At the PBEsol on HSE06 geometries level, P on the Ga site in gallium phosphide (charge -1, spin 1/2, about C3v symmetry, nucleus: Ga with 4 P at 2.35 to 2.36 Å, 6.93 Å from the atom with the most spin, mean of 3 alike) shows an atomic spin population (Voronoi partitioning) of 0.005 electrons.
According to hybrid DFT (HSE06), a defect pair of a La-for-Hf substitution and a C-for-O substitution in monoclinic hafnium oxide (charge +2, spin 1/2, on the O site with 3 Hf at a mean 2.08 Å, about C1 symmetry, nucleus: La with 7 O at 2.23 to 2.90 Å, part of the defect, 3.22 Å from the atom with the most spin) has an atomic spin population (Voronoi partitioning) of 0.012 electrons, a net p-electron spin within the atom's projector augmented-wave sphere of 0.002 electrons, a Nd↑ − Nd↓ in the atom's PAW sphere of 0.004 electrons and a f-projected spin magnetization within the atom's PAW sphere of 0.001 electrons.
At the r2SCAN on HSE06 geometries level, a defect pair of a Li-for-Ga substitution and a Fe-for-Ga substitution in monoclinic gallium oxide (charge +1, spin 3, on the Ga site with 4 O at a mean 1.84 Å and the Ga site with 6 O at a mean 2.00 Å, about C1 symmetry, nucleus: Ga with 4 O at 1.82 to 1.90 Å, 5.42 Å from the atom with the most spin) shows an atomic spin population (Voronoi partitioning) of -0.007 electrons.
According to r2SCAN on HSE06 geometries, Te on O's site in monoclinic ZrO2 (P21/c) (charge -1, spin 1/2, on the O site with 3 Zr at a mean 2.09 Å, about C1 symmetry, nucleus: Te with 4 Zr at 2.60 to 2.93 Å and 5 O at 2.71 to 2.99 Å, part of the defect, 2.6 Å from the atom with the most spin) has an atomic spin population (Voronoi partitioning) of 0.008 electrons.
According to DD-PBE0 on HSE06 geometries, a defect pair of interstitial O and a Ti-for-Si substitution in 4H-silicon carbide (4H polytype, charge -1, spin 1/2, on the quasi-cubic site of Si, about Cs symmetry, nucleus: Ti with 1 O at 1.95 Å and 4 C at 2.03 to 2.08 Å, part of the defect and with the most spin) (remark: this charge is never the stable one; sensitive to the k-mesh) has an atomic spin population (Voronoi partitioning) of 0.419 electrons.
According to r2SCAN on HSE06 geometries, a Tc-for-Ga substitution in IGZO (#10) (Ga and Zn ordered in rows, charge +1, spin 3/2, about Cs symmetry, nucleus: In with 6 O at 2.13 to 2.23 Å, 3.66 Å from the atom with the most spin, mean of 2 alike) has an atomic spin population (Voronoi partitioning) of 0.005 electrons.
According to DD-PBE0 on HSE06 geometries, a defect pair of a F-for-O substitution and a F-for-O substitution in HZO (#7) (polar orthorhombic phase, Hf and Zr in alternate (001) planes, charge +1, spin 1/2, on the O site with 1 Hf and 2 Zr at a mean 2.11 Å and the O site with 2 Hf and 1 Zr at a mean 2.11 Å, about C1 symmetry, nucleus: Zr with 7 O at 2.06 to 2.26 Å, 3.42 Å from the atom with the most spin) (remark: this charge is never the stable one) has an atomic spin population (Voronoi partitioning) of 0.021 electrons.
At the hybrid DFT (HSE06) level, O on P's site next to interstitial H in zinc-blende InP (F-43m) (charge +1, spin 1/2, about C3v symmetry, nucleus: P with 4 In at 2.54 to 2.56 Å, 3.98 Å from the atom with the most spin, mean of 3 alike) (remark: this charge is never the stable one) shows an atomic spin population (Voronoi partitioning) of 0.056 electrons, a l = 0 projected spin population in the atom's PAW sphere of 0.003 electrons, a net p-electron spin within the atom's projector augmented-wave sphere of 0.026 electrons and a Nd↑ − Nd↓ in the atom's PAW sphere of 0.002 electrons.
According to hybrid DFT (HSE06), a defect pair of a substitutional Se dopant and a substitutional Sb dopant in silicon (charge 0, spin 1/2, about C3v symmetry, nucleus: Se with 3 Si at 2.42 Å, part of the defect, 2.42 Å from the atom with the most spin) (remark: probably depends on the cell's size) has an atomic spin population (Voronoi partitioning) of 0.027 electrons, a l = 0 projected spin population in the atom's PAW sphere of 0.024 electrons, a net p-electron spin within the atom's projector augmented-wave sphere of -0.006 electrons and a Nd↑ − Nd↓ in the atom's PAW sphere of 0.003 electrons.
According to PBEsol on HSE06 geometries, a Pd-for-Si substitution in zinc-blende SiGe (#216) (an ordered alloy, charge +1, spin 1/2, about C3v symmetry, nucleus: Si with 4 Ge at 2.40 Å, 10.02 Å from the atom with the most spin, mean of 3 alike) (remark: sensitive to the k-mesh) has an atomic spin population (Voronoi partitioning) of 0.009 electrons.
According to hybrid DFT (HSE06), Ti on Al's site next to Y on Al's site in wurtzite AlN (P63mc) (charge -1, spin 1, about Cs symmetry, nucleus: Ti with 5 N at 2.04 to 2.69 Å, part of the defect and with the most spin) has an atomic spin population (Voronoi partitioning) of 1.510 electrons, a l = 0 projected spin population in the atom's PAW sphere of 0.011 electrons, a net p-electron spin within the atom's projector augmented-wave sphere of 0.011 electrons and a Nd↑ − Nd↓ in the atom's PAW sphere of 1.375 electrons.
According to DD-PBE0 on HSE06 geometries, a Cr-for-Sn substitution in tetragonal rutile tin dioxide (charge -1, spin 3/2, about D2h symmetry, nucleus: Cr with 6 O at 2.02 to 2.03 Å, part of the defect and with the most spin) has an atomic spin population (Voronoi partitioning) of 2.874 electrons.
At the PBEsol on HSE06 geometries level, a defect pair of an Y-for-Zr substitution and a F-for-O substitution in zirconium silicate (#141) (charge +1, spin 1/2, about C1 symmetry, nucleus: Si with 4 O at 1.60 to 1.67 Å, 1.67 Å from the atom with the most spin) shows an atomic spin population (Voronoi partitioning) of -0.005 electrons.
At the DD-PBE0 on HSE06 geometries level, a defect pair of a Ge-for-Si substitution and a Ge-for-Si substitution in β-silicon nitride (#176) (charge -1, spin 1/2, about C1 symmetry, nucleus: Si with 4 N at 1.73 to 1.74 Å, 4.51 Å from the atom with the most spin) (remark: this charge is never the stable one) shows an atomic spin population (Voronoi partitioning) of 0.005 electrons.
According to hybrid DFT (HSE06), a defect pair of interstitial H and Ga on the As site in gallium arsenide (charge 0, spin 1/2, about Cs symmetry, nucleus: As with 4 Ga at 2.44 to 2.47 Å, 3.95 Å from the atom with the most spin, mean of 2 alike) has an atomic spin population (Voronoi partitioning) of 0.036 electrons, a l = 0 projected spin population in the atom's PAW sphere of 0.002 electrons and a net p-electron spin within the atom's projector augmented-wave sphere of 0.020 electrons.
At the r2SCAN on HSE06 geometries level, a Sc-for-La substitution in A-type lanthanum oxide (charge +1, spin 1/2, about Cs symmetry, nucleus: La with 7 O at 2.33 to 2.71 Å, 5.25 Å from the atom with the most spin, mean of 2 alike) shows an atomic spin population (Voronoi partitioning) of 0.000 electrons.
At the DD-PBE0 on HSE06 geometries level, Y on Ge's site next to Y on Ge's site in alpha-quartz GeO2 (P3121) (charge -1, spin 1/2, about C1 symmetry, nucleus: Y with 6 O at 2.10 to 2.91 Å, part of the defect, 6.58 Å from the atom with the most spin) (remark: this charge is never the stable one) shows an atomic spin population (Voronoi partitioning) of 0.000 electrons.
According to DD-PBE0 on HSE06 geometries, Cu on Ge's site in diamond-cubic Ge (Fd-3m) (at the measured lattice, charge 0, spin 1/2, about Cs symmetry, nucleus: Ge with 4 Ge at 2.45 to 2.46 Å, 6.17 Å from the atom with the most spin, mean of 2 alike) (remark: probably depends on the cell's size; sensitive to the k-mesh) has an atomic spin population (Voronoi partitioning) of 0.027 electrons.
At the PBEsol on HSE06 geometries level, a defect pair of a P-for-N substitution and a Fe-for-Ga substitution in gallium nitride (charge +1, spin 2, about C3v symmetry, nucleus: Fe with 3 N at 1.91 Å and 1 P at 2.22 Å, part of the defect and with the most spin) (remark: may be spin-contaminated) shows an atomic spin population (Voronoi partitioning) of 3.099 electrons.
According to r2SCAN on HSE06 geometries, F on O's site next to N on O's site in cubic Y2O3 (Ia-3) (charge -1, spin 1/2, about C1 symmetry, nucleus: Y with 6 O at 2.24 to 2.38 Å, 3.82 Å from the atom with the most spin) (remark: this charge is never the stable one) has an atomic spin population (Voronoi partitioning) of 0.138 electrons.
According to r2SCAN on HSE06 geometries, a defect pair of interstitial Li and a Mg-for-Si substitution in quartz (silica) (#154) (charge +1, spin 1, about C2 symmetry, nucleus: Si with 4 O at 1.59 to 1.68 Å, 1.68 Å from the atom with the most spin, mean of 2 alike) (remark: the ground state is unsure) has an atomic spin population (Voronoi partitioning) of -0.015 electrons.
At the DD-PBE0 on HSE06 geometries level, Cu on Hf's site in HfSiO4 (I41/amd) (charge -2, spin 1/2, about C2v symmetry, nucleus: Cu with 4 O at 2.06 to 2.11 Å, part of the defect and with the most spin) shows an atomic spin population (Voronoi partitioning) of 0.856 electrons.
At the r2SCAN on HSE06 geometries level, interstitial Co in corundum (alumina) (charge +1, spin 1, about S6 symmetry, nucleus: Al with 6 O at 1.84 to 1.97 Å, 3.68 Å from the atom with the most spin, mean of 6 alike) shows an atomic spin population (Voronoi partitioning) of 0.002 electrons.
According to DD-PBE0 on HSE06 geometries, a Rh-for-Zn substitution in zinc oxide (charge +1, spin 1, about C3v symmetry, nucleus: Rh with 5 O at 2.04 to 2.08 Å, part of the defect and with the most spin) has an atomic spin population (Voronoi partitioning) of 1.444 electrons.